reaction Mo((CH3)3CN)2(N(CH3)2)* → Mo((CH3)3CN)2* + N(CH3)2* on Mo(111) by r2SCAN+rVV10//rev-vdW-DF2 (remark: this method puts whole depositions too far uphill) -> ΔE_rxn (species adsorbed separately) -1.09 eV
Ru(C2H5)F4* → RuF4* + C2H5* on Ru(0001) by r2SCAN+rVV10//rev-vdW-DF2 (remark: this method puts whole depositions too far uphill) -> ΔE_rxn (species adsorbed separately) -0.16 eV